{"formula": "MgTa3Ru4", "sg": "I4/mmm", "xc": "DFT (r2SCAN)", "states at the Fermi level per eV per atom of its element (Ta 5d)": 0.45, "states at the Fermi level per eV per atom of its element (Ru 4d)": 0.49}
{"formula": "SrAg(SeO3)2", "sg": "C2/c", "xc": "DFT (r2SCAN)", "electrons per atom (filled shells, Ag 4d)": 9.4, "band centre from the valence band top (filled shells, Ag 4d) [eV]": -3.40, "electrons per atom (filled shells, Se 4p)": 2.1, "band centre from the valence band top (filled shells, Se 4p) [eV]": -5.22, "electrons per atom (filled shells, O 2p)": 4.9, "band centre from the valence band top (filled shells, O 2p) [eV]": -3.05}
{"formula": "Tl2Ac2US6", "sg": "C2/m", "xc": "r²SCAN+rVV10", "electron density of states mass [m_e]": 6.3, "effective density of conduction states at 300 K [per cm³]": 4e+20, "distance to the next conduction band of its spin [eV]": 0.21, "hole mass [m_e]": 30, "hole density of states mass [m_e]": 13, "effective density of valence states at 300 K [per cm³]": 1.2e+21}
{"formula": "Co7Al3", "sg": "C2/m", "xc": "DFT (r2SCAN)", "elastic constant (C46) [GPa]": -27.0}